First-principles data

Formula & Symmetry & Functional & Electron DOS effective mass [mₑ] & Effective density of states for electrons at T = 300 K [cm⁻³] & Energy offset of the next same-spin conduction band [eV] & Effective mass (holes) [mₑ] & Valence-band density-of-states effective mass [mₑ] & Effective density of states in the valence band at 300 K [cm⁻³] \\
\hline
Na2CoTeO6 & Cc & r2SCAN+U & 14 & 1.3e+21 & 0.00 & 26 & 17 & 1.7e+21 \\